G0W0@ωB97X-D3(BJ)//ωB97X-D3(BJ) predicts that gaseous Rh(hfac)(cod) (name: (1,5-cyclooctadiene)(hexafluoroacetylacetonato)rhodium) (remark: not checked against measurements) has a binding energy of occupied level 31 counted down from the HOMO, degenerate levels counted once of 18.0 eV, a binding energy of occupied level 32 counted down from the HOMO, degenerate levels counted once of 18.3 eV, a binding energy of occupied level 33 counted down from the HOMO, degenerate levels counted once of 18.5 eV, a binding energy of occupied level 34 counted down from the HOMO, degenerate levels counted once of 19.9 eV, a binding energy of occupied level 35 counted down from the HOMO, degenerate levels counted once of 20.3 eV and a binding energy of occupied level 36 counted down from the HOMO, degenerate levels counted once of 20.8 eV.